Formula	Symmetry	Functional	Magnetic moment per atom [μ_B/atom]
CaOs4Sb12 skutterudite	-	r2SCAN	0.00
Cu8Li15Sb6	R-3m	r2SCAN	0.00
K2PdSe2	Immm	r2SCAN	0.00
Hg3Ga2Te5Br2	Amm2	r2SCAN+rVV10	0.00
YThSbTe	R3m	r2SCAN	0.00
BaCd2Pt2	I4/mmm	r2SCAN	0.00
AuLiMgSb	F-43m	r2SCAN	0.00
As2NaNi2	I4/mmm	r2SCAN	0.00
RbYSe4	P4/nbm	r2SCAN+rVV10	0.00
BiPbRh4	F-43m	r2SCAN	0.00
CaGa6Sr2	P6/mmm	r2SCAN	0.00
AsBrMg2	I-42d	HSE06+D3	0.00
AlSrZn	Pnma	r2SCAN	0.00
CaZnBr4	I41/a	r2SCAN+rVV10	0.00
KLi2Cu3As2	R-3m	r2SCAN+rVV10	0.00
BFO3Pb2	R3	r2SCAN	0.00
HgMgO4P	C2/c	r2SCAN+rVV10	0.00
H3RhSc	Cmcm	r2SCAN	0.00
BrF3Pb2	C2/m	r2SCAN	0.00
Pa3Sb4	I-43d	PBEsol	0.00
IrNaO3	Pm-3m	r2SCAN	0.38
F4K2Zn	I4/mmm	rev-vdW-DF2	0.00
Fe2Ga2S5	P-3m1	r2SCAN+rVV10	0.00
P6PdRe	C2/m	r2SCAN	0.00